{"compound": "HfZr5N8", "space_group": "Cm", "method": "r²SCAN", "E_f [eV atom⁻¹]": -1.79}
{"compound": "Sr2Te7O16", "space_group": "P1", "method": "r²SCAN", "E_f [eV atom⁻¹]": -1.43}
{"compound": "KNiOF2", "space_group": "P42/mmc", "method": "r²SCAN", "E_f [eV atom⁻¹]": -2.00}
{"compound": "CeZr2GeO8", "space_group": "I-42m", "method": "r²SCAN", "E_f [eV atom⁻¹]": -3.23}
{"compound": "gamma′-V2O5", "space_group": "Pnma", "method": "r2SCAN+rVV10", "E_f [eV atom⁻¹]": -2.48, "experimental value": "V2O5 (Pmmn): formation enthalpy -370.6 kcal/mol (298.15 K)"}
{"compound": "Li2CuTaTe2S2", "space_group": "Cmm2", "method": "HSE06", "E_f [eV atom⁻¹]": -0.90}
{"compound": "LaTh3C2N2", "space_group": "R-3m", "method": "r²SCAN", "E_f [eV atom⁻¹]": -1.06}
{"compound": "HgZnSi2As3P", "space_group": "P1", "method": "r2SCANh", "E_f [eV atom⁻¹]": -0.20}
{"compound": "Na3TaNb2O6", "space_group": "P-6m2", "method": "r²SCAN", "E_f [eV atom⁻¹]": -2.45}
{"compound": "MgHg2Se3", "space_group": "Cmc21", "method": "r2SCAN+rVV10", "E_f [eV atom⁻¹]": -0.62}
{"compound": "Sc2WB6", "space_group": "P6/mmm", "method": "r²SCAN", "E_f [eV atom⁻¹]": -0.82}
{"compound": "LiIr2As", "space_group": "Fm-3m", "method": "PBEsol", "E_f [eV atom⁻¹]": -0.22}
{"compound": "ZrTi4C5", "space_group": "C2/m", "method": "r²SCAN", "E_f [eV atom⁻¹]": -0.94}
{"compound": "rock-salt CaTe", "space_group": "Fm-3m", "method": "r2SCANh", "E_f [eV atom⁻¹]": -1.97, "experimental value": "formation enthalpy -272.1 kJ/mol"}
{"compound": "NiFe2AlTe2", "space_group": "P63/mmc", "method": "r²SCAN", "E_f [eV atom⁻¹]": -0.22}
{"compound": "Li6Cu16Si7", "space_group": "Fm-3m", "method": "r²SCAN", "E_f [eV atom⁻¹]": -0.21}